DFT results

A Zn atom (bonded to 5 O at 1.97 to 2.46 Å) in amorphous In-Ga-Zn oxide (In:Ga:Zn = 2:1:2) (defect-free, quenched sample 7) was studied in r²SCAN with semicore states (remark: such values missed their lab check; a learned potential made the glass), where its ⁶⁷Zn NQCC (C_Q) equals -19.0 MHz.
Within DFT (r2SCAN), one impact of a neutral 25 eV Br atom on structurally rearranged model of a-Si3N4 with F and NH species (incident along the surface normal, aim point 0.1 Å from the topmost Si, trajectory 0.69 Å from F (0.6 Å above the top) and 0.10 Å from Si (0.8 Å below the top), T = 0 K, at peak force on the projectile) (remark: not checked against measurements; one trajectory, not a mean; a learned potential made the glass) is found to have a P.E. w.r.t. the resting slab and a non-interacting projectile of 4.95 eV.